First-principles data

Task: estimate the MACE-MPA-0+D3(BJ) (machine-learned potential) result for YNbO4 (yttrium niobate) (P2_1, No. 4) (remark: without LO-TO splitting).
Answer: highest Γ-point phonon frequency 736 cm-1
Experiment gives YNbO4 (M fergusonite (monoclinic), C2/c) a highest zone-centre phonon of 832 cm⁻¹ (Raman-active modes only, Raman spectroscopy).

Task: estimate the PBE result for Nb2CO (R-3m) (remark: without LO-TO splitting).
Answer: highest Γ-point phonon frequency 730 cm-1

Q: What does PBEsol give for AlGa2AsSb2 (Imm2, No. 44) (remark: without LO-TO splitting)?
A: The highest Γ-point phonon frequency is 339 cm-1.

Q: What does MACE-MPA-0 (machine-learned potential) give for Al5As4Sb (I-4m2) (remark: without LO-TO splitting)?
A: The highest Γ-point phonon frequency is 344 cm-1.

Task: estimate the PET-MAD-S 1.6+D3(BJ) (machine-learned potential) result for SnZrS4 (P2/m, No. 10) (remark: without LO-TO splitting).
Answer: highest Γ-point phonon frequency 346 cm-1

Task: estimate the PET-OMat-S (machine-learned potential) result for GeBi2Se2Te2 (R-3m, No. 166) (remark: without LO-TO splitting).
Answer: highest Γ-point phonon frequency 165 cm-1

Task: estimate the PBE+D3(BJ) result for ordered Sb2Se0.5Te2.5 (P2/m, No. 10) (remark: without LO-TO splitting).
Answer: highest Γ-point phonon frequency 174 cm-1

Q: What does PET-OMAD-S+D3(BJ) (machine-learned potential) give for ordered In0.375Ga0.625Se (Cm, No. 8) (remark: without LO-TO splitting)?
A: The highest Γ-point phonon frequency is 290 cm-1.

Q: What does PET-OMat-S (machine-learned potential) give for PtIrGeSi (P2_1/m, No. 11) (remark: without LO-TO splitting)?
A: The highest Γ-point phonon frequency is 397 cm-1.

Task: estimate the EAM (force field) result for AgAu6 (C2/m, No. 12) (remark: without LO-TO splitting).
Answer: highest Γ-point phonon frequency 142 cm-1

Task: estimate the SevenNet-0 (machine-learned potential) result for Ta2CSe (P-6m2, No. 187) (remark: without LO-TO splitting).
Answer: highest Γ-point phonon frequency 361 cm-1

Q: What does PET-OMat-S (machine-learned potential) give for NiPtCoFe (Pmm2, No. 25) (remark: without LO-TO splitting)?
A: The highest Γ-point phonon frequency is 234 cm-1.

Task: estimate the MACE-MPA-0+D3(BJ) (machine-learned potential) result for Ti2LaKO6 (I-42m, No. 121) (remark: without LO-TO splitting).
Answer: highest Γ-point phonon frequency 810 cm-1

Task: estimate the PET-OMAD-S (machine-learned potential) result for Mo3W4 (I4/mmm, No. 139) (remark: without LO-TO splitting).
Answer: highest Γ-point phonon frequency 258 cm-1

Task: estimate the PBEsol result for HfSiC2 (R3m) (remark: without LO-TO splitting).
Answer: highest Γ-point phonon frequency 776 cm-1

Task: estimate the MACE-MPA-0 (machine-learned potential) result for Co5Ge2Si3 (P4/mmm) (remark: without LO-TO splitting).
Answer: highest Γ-point phonon frequency 398 cm-1

Q: What does PET-OMat-S (machine-learned potential) give for PbSi2Ge3 (P3m1, No. 156) (remark: without LO-TO splitting)?
A: The highest Γ-point phonon frequency is 366 cm-1.

Task: estimate the PET-MAD-S 1.6+D3(BJ) (machine-learned potential) result for WCu2S2Se2 (Fmm2, No. 42) (remark: without LO-TO splitting).
Answer: highest Γ-point phonon frequency 436 cm-1

Task: estimate the PBEsol result for ordered RuGa0.5Al0.5 (P4/mmm, No. 123) (remark: without LO-TO splitting).
Answer: highest Γ-point phonon frequency 327 cm-1

Q: What does PET-OMat-S (machine-learned potential) give for ordered NiGe0.5Si0.5 (Pmc2_1, No. 26) (remark: without LO-TO splitting)?
A: The highest Γ-point phonon frequency is 362 cm-1.

Q: What does PET-OMAD-S (machine-learned potential) give for Nb2HfC3 (C2/m, No. 12) (remark: without LO-TO splitting)?
A: The highest Γ-point phonon frequency is 675 cm-1.

Q: What does MACE-MPA-0+D3(BJ) (machine-learned potential) give for ordered GaTe0.5Se0.5 (P3m1, No. 156) (remark: without LO-TO splitting)?
A: The highest Γ-point phonon frequency is 265 cm-1.

Task: estimate the PET-OMat-S (machine-learned potential) result for Al3NiRu (I4mm, No. 107) (remark: without LO-TO splitting).
Answer: highest Γ-point phonon frequency 419 cm-1

Q: What does PET-MAD-S 1.6 (machine-learned potential) give for AlCuTa2 (Pmmm, No. 47) (remark: without LO-TO splitting)?
A: The highest Γ-point phonon frequency is 349 cm-1.